First-principles data

Compound & Case & Functional & Atoms-in-molecules (AIM) charge of the reacting Cu atom at the transition state [e] & Atoms-in-molecules (AIM) charge of the reacting O atom at the transition state [e] & Atoms-in-molecules (AIM) charge of the reacting Hf atom at the transition state [e] & Atoms-in-molecules (AIM) charge of the reacting Cl atom at the transition state [e] \\
\hline
bare Cu(111) & reaction [C5HF6O2]* + HfCl4 → Cl* + [C5HF6O2]HfCl3* at a full inhibitor layer of hexafluoroacetylacetone (enol) (bound by Hhfac → C5HO2F6* + ½ H2; 2.7 per nm²), 1.48 nm² cell & r2SCAN+rVV10 & 0.14 & -1.24 & 2.51 & -0.56 \\